## TiN(111) with a monolayer of O occupying the next N sites and an H:O ratio of 1:3 in that layer, versus amorphous SiO2 with 4.1 OH per nm², initial uptake of bis(cyclopentadienyl)dihydridomolybdenum with no inhibitor, precursor at 10 Pa
transition-state theory on optB88-vdW//r2SCAN+rVV10 (no better than guessing on published processes) results
remark: r2SCAN+rVV10 missed its lab check on sticking probabilities; first steps on ideal surfaces, not a film's selectivity; one patch of a glass that a learned potential made; the slab has a lower form; this approach missed its lab check on selectivity; uptake on SiO2 may be too high; uptake on oxidised TiN is rough
lg of the uptake rate on surface-oxidised TiN relative to that on SiO2, at 350 °C: -2.2